Q: What does PBE force theorem, Monte Carlo give for LaMnNi4 in Cmmm (transition: Curie)?
A: The magnetic ordering temperature TC (force theorem) is 339 K.